DFT results

Task: estimate the transition-state theory on RPBE//r²SCAN+rVV10 result for the etch step (*O)3Ge(OH) + HF(g) → (*O)3GeF + H2O(g) (HF replacing OH; Ge in place of the reacting Si atom) on SiO2(101) surface in the α-cristobalite phase with a silanol number of 4.9 OH/nm² (single silanols) (1.63 nm² cell) (remark: r2SCAN+rVV10 missed its lab check on barriers).
Answer: common logarithm of the rate in s⁻¹ per empty site for crossing the barrier from the gas at 1 Torr and 25 °C -8.5, common logarithm of the rate in s⁻¹ per empty site for crossing the barrier from the gas at 1 Torr and 250 °C -3.9, common logarithm of the rate in s⁻¹ per empty site for crossing the barrier from the gas at 1 Torr and 600 °C -1.4, log10 of the rate constant in s⁻¹ for reaction from the adsorbed state at 25 °C -3.9, log10 of the rate constant in s⁻¹ for reaction from the adsorbed state at 250 °C 3.1 and log10 of the rate constant in s⁻¹ for reaction from the adsorbed state at 600 °C 6.8

Q: What does transition-state theory on r²SCAN+rVV10 give for the etch step (*Si)GeH(OH)2 + H2O(g) → *SiH + GeH(OH)3(g) (H2O breaking the last Ge-Si back bond) on Si(111):H with one H per top Si (1.15 nm² cell) (remark: this method missed its lab check on barriers)?
A: The log10 of the pseudo-first-order rate constant in s⁻¹ per free site, from the gas at 1 Torr and 25 °C is -21.0, the log10 of the pseudo-first-order rate constant in s⁻¹ per free site, from the gas at 1 Torr and 250 °C is -11.2, the log10 of the pseudo-first-order rate constant in s⁻¹ per free site, from the gas at 1 Torr and 600 °C is -5.9, the log10 of the rate constant (s⁻¹) from the adsorbed state at 25 °C is -16.6, the log10 of the rate constant (s⁻¹) from the adsorbed state at 250 °C is -4.2 and the log10 of the rate constant (s⁻¹) from the adsorbed state at 600 °C is 2.3.

Task: estimate the transition-state theory on RPBE//r²SCAN+rVV10 result for the reaction SiH3CH3(g) → SiH2CH3* + H* (dissociative adsorption; SiH2CH3 goes to the Ge atom and H to the Si atom) at the two atoms of one dimer (bare Si and bare Ge) on 2×1-reconstructed Si(001), otherwise H-terminated (2.36 nm² cell) (remark: r2SCAN+rVV10 missed its lab check on barriers).
Answer: lg(r/s⁻¹) per free surface site, gas → TS, 1 Torr, 400 °C -1.9, lg(r/s⁻¹) per free surface site, gas → TS, 1 Torr, 600 °C -1.0, lg(r/s⁻¹) per free surface site, gas → TS, 1 Torr, 800 °C -0.4 and lg(r/s⁻¹) per free surface site, gas → TS, 1 Torr, 1000 °C 0.0